Computed values

Crystal  Case  Method  Remark  Result
the reaction Ru(Me-amd)2(CO)2* → Ru(CH3NC(CH3)NCH2)(Me-amd)(CO)2* + H* on Ru(0001) precovered with 12.6 Si per nm²  1.59 nm² cell, Me-amd: N,N'-dimethylacetamidinate  harmonic transition-state theory on r2SCAN+rVV10//rev-vdW-DF2  the same calculation in rev-vdW-DF2 missed its lab check on clean surfaces' barriers; the surface itself rearranges; an adsorbed state may be short-lived; the layer has a lower arrangement that the search missed; the search may have missed a lower arrangement of the layer  log10 of the forward rate constant in s⁻¹ (200 °C) 7.8; log10 of the forward rate constant in s⁻¹ (300 °C) 8.5; log10 of the forward rate constant in s⁻¹ (400 °C) 9.0
surface reaction RuCl2(CO)3(ads) + H(ads) → RuCl(CO)3(ads) + HCl(ads) on Al/Ru-terminated RuAl(110)  -  harmonic transition-state theory on RPBE//rev-vdW-DF2  the barrier may be too low, as DFT didn't follow the whole path; the saddle is mainly another motion than the bond's breaking  log10 of the forward rate constant in s⁻¹ (200 °C, per site at unit coverages) -0.1; log10 of the forward rate constant in s⁻¹ (300 °C, per site at unit coverages) 2.4; log10 of the forward rate constant in s⁻¹ (400 °C, per site at unit coverages) 4.2; log10 of the backward rate constant in s⁻¹ (300 °C, per site at unit coverages) 10.5
the reaction CCO* → CO* + C* on Mo(321) precovered with 18.9 O per nm²  1.11 nm² cell  harmonic transition-state theory on RPBE//rev-vdW-DF2  the surface itself rearranges; the layer rearranges into a lower form than its reference; an adsorbed state may be short-lived; the layer has a lower arrangement that the search missed; counts from the reactant's rearranged layer; may include a further rebuilding of the surface  log10 of the forward rate constant in s⁻¹ (200 °C) -6.2; log10 of the forward rate constant in s⁻¹ (300 °C) -2.7; log10 of the forward rate constant in s⁻¹ (400 °C) -0.3
Ir(acac)3* ⟶ Ir(acac)2* + acac* over Ir(111) at a precoverage of 3.7 CH3 nm⁻²  1.61 nm² cell, acac: acetylacetonate  harmonic transition-state theory on rev-vdW-DF2  this method missed its lab check on clean surfaces' barriers; DFT didn't follow the whole path; may be too fast, as any rise to the separated fragments isn't counted  log10 of the forward rate constant in s⁻¹ (200 °C) -1.9; log10 of the forward rate constant in s⁻¹ (300 °C) 0.8; log10 of the forward rate constant in s⁻¹ (400 °C) 2.7
reaction Al(CH3CH(CH2)CH3)2(dmap)* → Al(CH3CH(CH2)CH3)2* + dmap* on Al/Cu-terminated η2-CuAl(001) (axes b < c < a)  dmap: 1-dimethylamino-2-propoxide  harmonic transition-state theory on optB88-vdW//rev-vdW-DF2  the same calculation in rev-vdW-DF2 missed its lab check on barriers; the barrier may be far too high, as the path may not begin at the reactant's lowest pose  log10 of the forward rate constant in s⁻¹ (200 °C) -0.4; log10 of the forward rate constant in s⁻¹ (300 °C) 2.2; log10 of the forward rate constant in s⁻¹ (400 °C) 4.0; log10 of the backward rate constant in s⁻¹ (300 °C, per site at unit coverages) 5.0; log10 of the reaction probability per collision from the gas (300 °C) 0.0
dissociation of adsorbed CH3N(CH3)CH2CH2NCH3 into CH3N(CH3)CH2CH2NCH2* and H* on Al-terminated NiAl(100)  -  harmonic transition-state theory on RPBE//rev-vdW-DF2  the barrier may be too low, as DFT didn't follow the whole path  log10 of the forward rate constant in s⁻¹ (200 °C) 4.8; log10 of the forward rate constant in s⁻¹ (300 °C) 6.2; log10 of the forward rate constant in s⁻¹ (400 °C) 7.3; log10 of the backward rate constant in s⁻¹ (300 °C, per site at unit coverages) 2.1
the reaction CHOH* → COH* + H* on Rh(100)  -  harmonic transition-state theory on optB88-vdW//rev-vdW-DF2  the same calculation in rev-vdW-DF2 missed its lab check on barriers  log10 of the forward rate constant in s⁻¹ (200 °C) 10.7; log10 of the forward rate constant in s⁻¹ (300 °C) 11.1; log10 of the forward rate constant in s⁻¹ (400 °C) 11.4; log10 of the backward rate constant in s⁻¹ (300 °C, per site at unit coverages) 3.8
surface reaction Si3H8* + Br* → SiH3SiH2SiH2* + HBr* on ScSi(010) (setting c < a < b) with a mixed Sc/Si surface termination  -  harmonic transition-state theory on rev-vdW-DF2  this method missed its lab check on barriers; no saddle, and the path may rise further  log10 of the forward rate constant in s⁻¹ (200 °C, per site at unit coverages) -16.0; log10 of the forward rate constant in s⁻¹ (300 °C, per site at unit coverages) -10.5; log10 of the forward rate constant in s⁻¹ (400 °C, per site at unit coverages) -6.7
the reaction SiH3CH3* → CH3* + SiH3* on Ni/Si-terminated NiSi(111) precovered with 1.9 acac per nm²  1.54 nm² cell, acac: acetylacetonate  harmonic transition-state theory on r2SCAN+rVV10//rev-vdW-DF2  the same calculation in rev-vdW-DF2 missed its lab check on clean surfaces' barriers; only an estimate, as no saddle converged  log10 of the forward rate constant in s⁻¹ (200 °C) -4.4; log10 of the forward rate constant in s⁻¹ (300 °C) -1.8; log10 of the forward rate constant in s⁻¹ (400 °C) 0.1; log10 of the backward rate constant in s⁻¹ (300 °C, per site at unit coverages) -10.4; log10 of the reaction probability per collision from the gas (300 °C, if the layer doesn't block it) -13.6
the reaction cyclo[CCHCHCHCH]* → cyclo[CCCHCHCH]* + H* on Al/Cu-terminated θ-CuAl2(101)  -  harmonic transition-state theory on optB88-vdW//rev-vdW-DF2  the same calculation in rev-vdW-DF2 missed its lab check on barriers  log10 of the forward rate constant in s⁻¹ (200 °C) -0.1; log10 of the forward rate constant in s⁻¹ (300 °C) 2.2; log10 of the forward rate constant in s⁻¹ (400 °C) 3.8; log10 of the backward rate constant in s⁻¹ (300 °C, per site at unit coverages) 3.9
elementary step SiHCl3* → SiCl3* + H* on the Si-terminated (10-12) surface of TaSi2 at a preadsorbed Si coverage of 11.8 nm⁻²  surface cell area 1.53 nm²  harmonic transition-state theory on RPBE//rev-vdW-DF2  may be too fast, as any rise to the separated fragments isn't counted; the reactant is unbound in this method, so this means little  log10 of the forward rate constant in s⁻¹ (200 °C) 6.6; log10 of the forward rate constant in s⁻¹ (300 °C) 7.5; log10 of the forward rate constant in s⁻¹ (400 °C) 8.1
reaction Co(cyclo[CCHCHCHCH])* → Co* + cyclo[CCHCHCHCH]* on Co/Si-terminated CoSi2(110)  -  harmonic transition-state theory on rev-vdW-DF2  this method missed its lab check on barriers; the saddle has no imaginary mode on a rigid slab  log10 of the forward rate constant in s⁻¹ (200 °C) 6.7; log10 of the forward rate constant in s⁻¹ (300 °C) 7.8; log10 of the forward rate constant in s⁻¹ (400 °C) 8.5; log10 of the backward rate constant in s⁻¹ (300 °C, per site at unit coverages) 5.4
reaction Hf(N(CH3)2)2Cp(NH)* → Hf(N(CH3)2)Cp(NH)* + N(CH3)2* on Hf/N-terminated HfN(100)  -  harmonic transition-state theory on r2SCAN+rVV10//rev-vdW-DF2  the same calculation in rev-vdW-DF2 missed its lab check on barriers  log10 of the forward rate constant in s⁻¹ (200 °C) 8.2; log10 of the forward rate constant in s⁻¹ (300 °C) 9.1; log10 of the forward rate constant in s⁻¹ (400 °C) 9.8; log10 of the backward rate constant in s⁻¹ (300 °C, per site at unit coverages) 5.0
decomposition of surface-bound W(cyclo-CCHCHCHCHCH) to adsorbed W and adsorbed cyclo-CCHCHCHCHCH on tungsten (110)  -  harmonic transition-state theory on r2SCAN+rVV10//rev-vdW-DF2  the same calculation in rev-vdW-DF2 missed its lab check on barriers; an adsorbate's ring lies on the surface, and has nearly left its metal  log10 of the forward rate constant in s⁻¹ (200 °C) 3.1; log10 of the forward rate constant in s⁻¹ (300 °C) 4.8; log10 of the forward rate constant in s⁻¹ (400 °C) 6.1
AlI3* → AlI2* + I* on Cl-precovered Al/Rh-terminated RhAl(110) (5.9 Cl/nm²)  surface cell area 1.01 nm²  harmonic transition-state theory on optB88-vdW//rev-vdW-DF2  the same calculation in rev-vdW-DF2 missed its lab check on clean surfaces' barriers; an adsorbate has partly split; a ligand has nearly left the adsorbed molecule; the saddle has no imaginary mode on a rigid slab; may be too fast, as any rise to the separated fragments isn't counted  log10 of the forward rate constant in s⁻¹ (200 °C) 8.8; log10 of the forward rate constant in s⁻¹ (300 °C) 9.5; log10 of the forward rate constant in s⁻¹ (400 °C) 9.9
elementary step SiHCl3(ads) → SiHCl2(ads) + Cl(ads) on Ni-terminated δ-Ni2Si(100) (cell axes b < a < c) at Ni precoverage of 22.9 nm⁻²  surface cell area 1.05 nm²  harmonic transition-state theory on r2SCAN+rVV10//rev-vdW-DF2  the same calculation in rev-vdW-DF2 missed its lab check on clean surfaces' barriers; may include the slab's own magnetism; an adsorbed state may be short-lived; it may split as it lands; the saddle is mainly another motion than the bond's breaking  log10 of the forward rate constant in s⁻¹ (200 °C) 8.9; log10 of the forward rate constant in s⁻¹ (300 °C) 9.5; log10 of the forward rate constant in s⁻¹ (400 °C) 9.9
H2(ads) + O(ads) → OH(ads) + H(ads) on Si-terminated Mo5Si3(110)  -  harmonic transition-state theory on r2SCAN+rVV10//rev-vdW-DF2  the same calculation in rev-vdW-DF2 missed its lab check on barriers; DFT didn't follow the whole path  log10 of the forward rate constant in s⁻¹ (200 °C, per site at unit coverages) 0.8; log10 of the forward rate constant in s⁻¹ (300 °C, per site at unit coverages) 2.2; log10 of the forward rate constant in s⁻¹ (400 °C, per site at unit coverages) 3.2; log10 of the backward rate constant in s⁻¹ (300 °C, per site at unit coverages) 2.8
dissociation of adsorbed cyclo[CH(SiCl2)CHCHCHCH] into adsorbed cyclo[CH(SiCl)CHCHCHCH] and adsorbed Cl on the Si/Ti-terminated C54-TiSi2(131) slab (axis convention a < b < c)  -  harmonic transition-state theory on RPBE//rev-vdW-DF2  the saddle has no imaginary mode on a rigid slab; the barrier may be too low, as DFT didn't follow the whole path  log10 of the forward rate constant in s⁻¹ (200 °C) 11.8; log10 of the forward rate constant in s⁻¹ (300 °C) 12.0; log10 of the forward rate constant in s⁻¹ (400 °C) 12.1; log10 of the backward rate constant in s⁻¹ (300 °C, per site at unit coverages) 7.2
reaction Co(acac)3* + H* → Co(acac)2* + Hacac* on Co/Si-terminated CoSi(100) precovered with 10.2 H per nm²  1.56 nm² cell, Hacac: acetylacetone (enol), acac: acetylacetonate  harmonic transition-state theory on optB88-vdW//rev-vdW-DF2  the same calculation in rev-vdW-DF2 missed its lab check on clean surfaces' barriers; the barrier may be too low, as DFT didn't follow the whole path; DFT didn't follow the whole path; may be too fast, as any rise to the separated fragments isn't counted  log10 of the forward rate constant in s⁻¹ (200 °C, per site at unit coverages) -0.8; log10 of the forward rate constant in s⁻¹ (300 °C, per site at unit coverages) 1.2; log10 of the forward rate constant in s⁻¹ (400 °C, per site at unit coverages) 2.5
reaction AlH2(iPr-amd)* → AlH(iPr-amd)* + H* on Al-terminated Ni2Al3(10-11)  iPr-amd: N,N'-diisopropylacetamidinate  harmonic transition-state theory on r2SCAN+rVV10//rev-vdW-DF2  the same calculation in rev-vdW-DF2 missed its lab check on barriers  log10 of the forward rate constant in s⁻¹ (200 °C) 9.6; log10 of the forward rate constant in s⁻¹ (300 °C) 10.6; log10 of the forward rate constant in s⁻¹ (400 °C) 11.3; log10 of the backward rate constant in s⁻¹ (300 °C, per site at unit coverages) 5.8; log10 of the reaction probability per collision from the gas (300 °C) 0.0
Ti(CH3CH(CH3)O)3* → Ti(CH3CH(CH3)O)2* + CH3CH(CH3)O* step on a Ti5Si3(0001) slab with Si/Ti termination  -  harmonic transition-state theory on r2SCAN+rVV10//rev-vdW-DF2  the same calculation in rev-vdW-DF2 missed its lab check on barriers; run without spin, with rev-vdW-DF2's change with spin added; the program warned about an electronic state  log10 of the forward rate constant in s⁻¹ (200 °C) 6.6; log10 of the forward rate constant in s⁻¹ (300 °C) 7.7; log10 of the forward rate constant in s⁻¹ (400 °C) 8.5; log10 of the backward rate constant in s⁻¹ (300 °C, per site at unit coverages) 0.8
MoO2Cl2* → MoOCl2* + O* on Cl-precovered, Si-terminated Mo3Si(110) (7.4 Cl/nm²)  surface cell area 1.35 nm²  harmonic transition-state theory on optB88-vdW//rev-vdW-DF2  the same calculation in rev-vdW-DF2 missed its lab check on clean surfaces' barriers; the layer rearranges into a higher form than its reference, and a lower one may exist; may be too fast, as any rise to the separated fragments isn't counted  log10 of the forward rate constant in s⁻¹ (200 °C) 9.3; log10 of the forward rate constant in s⁻¹ (300 °C) 10.0; log10 of the forward rate constant in s⁻¹ (400 °C) 10.4
the reaction HCN* → CH* + N* on Al-terminated D023-ZrAl3(110)  -  harmonic transition-state theory on RPBE//rev-vdW-DF2  -  log10 of the forward rate constant in s⁻¹ (200 °C) 6.9; log10 of the forward rate constant in s⁻¹ (300 °C) 8.0; log10 of the forward rate constant in s⁻¹ (400 °C) 8.8; log10 of the backward rate constant in s⁻¹ (300 °C, per site at unit coverages) 0.3; log10 of the reaction probability per collision from the gas (300 °C) -0.1
the reaction Al(C2H5)3* → Al(C2H5)2* + C2H5* on Al/Co-terminated CoAl(110) precovered with 2.2 CH2CHCH2 per nm²  0.91 nm² cell  harmonic transition-state theory on optB88-vdW//rev-vdW-DF2  the same calculation in rev-vdW-DF2 missed its lab check on clean surfaces' barriers; an adsorbed state may be short-lived; no saddle, as the path falls straight to the products; may be too fast, as any rise to the separated fragments isn't counted  log10 of the forward rate constant in s⁻¹ (200 °C) 8.7; log10 of the forward rate constant in s⁻¹ (300 °C) 9.1; log10 of the forward rate constant in s⁻¹ (400 °C) 9.4